Pd8Mn in I4/mmm, spins alternating (001) planes by HSE06 hybrid DFT -> DOS near EF (about ±0.4 eV) 0.647 states/eV per atom, largest local spin magnetic moment μ_spin 4.427 μB
TiRhPtCu in Pmmm, #47 by DFT-LDA -> ΔHf -0.69 eV per atom